Calculated properties

tetragonal K2NiBrCl4 [P4/mmm, No. 123] was studied in r2SCAN+U+rVV10, where its ΔEf equals -1.36 eV atom⁻¹.

Within r2SCAN+rVV10, tetragonal KGaTe2 [I4/mcm, No. 140] is found to have a ΔEf of -0.84 eV atom⁻¹.

Within r2SCAN, tetragonal CaCdO2 [P4/mmm, No. 123] is found to have a ΔEf of -2.25 eV atom⁻¹.

Within r2SCAN+D3, 3R-Nb2CS2 is found to have a ΔEf of -1.01 eV atom⁻¹.

Within r2SCAN, Fe4PtP [P-3m1] is found to have a ΔEf of -0.12 eV atom⁻¹.

Within PBE, tetragonal cupric sulfide [P4/nmm, No. 129] is found to have a ΔEf of -0.05 eV atom⁻¹. In experiments on CuS (hexagonal, P63/mmc), the formation enthalpy is -53 kJ/mol.

Cs3Mn4Fe2Sb6 [C2/m] was studied in r2SCAN, where its ΔEf equals -0.34 eV atom⁻¹.

orthorhombic Eu2CuS3 [Cmcm, No. 63] was studied in PBE, where its ΔEf equals -1.60 eV atom⁻¹.

Tl2HgBr4 [Pbam] was studied in r2SCAN+rVV10, where its ΔEf equals -0.77 eV atom⁻¹.

tetragonal CoMnSe2 [P-4m2, No. 115] was studied in r2SCAN+rVV10, where its ΔEf equals -0.57 eV atom⁻¹.

orthorhombic GdFe6Ga6 [Immm, No. 71] was studied in r2SCAN, where its ΔEf equals -0.27 eV atom⁻¹.

orthorhombic LiMn2Te2I [Cmc2_1, No. 36] was studied in r2SCAN, where its ΔEf equals -0.79 eV atom⁻¹.

trigonal Ba3Bi2 [P-3m1, No. 164] was studied in r2SCAN, where its ΔEf equals -1.16 eV atom⁻¹.

Within r2SCAN, Li2HfV2O5 [C2/c] is found to have a ΔEf of -2.70 eV atom⁻¹.

Within r2SCAN+rVV10, orthorhombic cesium strontium chloride [Imma, No. 74] is found to have a ΔEf of -2.69 eV atom⁻¹.

Within r2SCAN+rVV10, monoclinic Hg3Ga4Se9 [C2, No. 5] is found to have a ΔEf of -0.54 eV atom⁻¹.

Sr5CdSn3 [P63/mcm] was studied in r2SCAN, where its ΔEf equals -0.61 eV atom⁻¹.

Within PBE, hexagonal TlSn2IrS6 [P6_3/mcm, No. 193] is found to have a ΔEf of -0.51 eV atom⁻¹.

Within r2SCAN, silver subfluoride (Ag2F) [P-3m1, No. 164] is found to have a ΔEf of -0.85 eV atom⁻¹. When it is measured, the formation enthalpy is -211 kJ/mol (298.15 K).

Within r2SCAN, Gd2Pd4PtHg [P4/mmm] is found to have a ΔEf of -0.79 eV atom⁻¹.

orthorhombic Zr3TiRh2 [Fmm2, No. 42] was studied in r2SCAN, where its ΔEf equals -0.54 eV atom⁻¹.

Within r2SCAN, orthorhombic Li2GaBO4 [Pmn2_1, No. 31] is found to have a ΔEf of -2.36 eV atom⁻¹.

Within r2SCAN+U, triclinic CoMn2F6 [P-1, No. 2] is found to have a ΔEf of -2.68 eV atom⁻¹.

Within r2SCAN+rVV10, orthorhombic Rb3MnBr5 [Cmcm, No. 63] is found to have a ΔEf of -1.69 eV atom⁻¹.

Within r2SCAN+rVV10, tetragonal MnCu3Ge2 [P4mm, No. 99] is found to have a ΔEf of -0.01 eV atom⁻¹.

Within r2SCAN, orthorhombic FeAlO2(OH)2 [Fdd2, No. 43] is found to have a ΔEf of -1.92 eV atom⁻¹.

monoclinic NbSCl3 [C2/c, No. 15] was studied in PBE+D3, where its ΔEf equals -1.24 eV atom⁻¹.

Within r2SCAN+D4, monoclinic NbI2Cl [C2/m, No. 12] is found to have a ΔEf of -0.93 eV atom⁻¹.

Within PBE, orthorhombic LiTi5Sn3 [Cmcm, No. 63] is found to have a ΔEf of -0.32 eV atom⁻¹.

orthorhombic RbTlPtO2 [Imm2, No. 44] was studied in HSE06, where its ΔEf equals -0.70 eV atom⁻¹.

orthorhombic Ca3TlAs [Cmcm, No. 63] was studied in r2SCAN, where its ΔEf equals -0.82 eV atom⁻¹.

Within r2SCAN, orthorhombic magnesium thioaluminate [Imma, No. 74] is found to have a ΔEf of -1.36 eV atom⁻¹.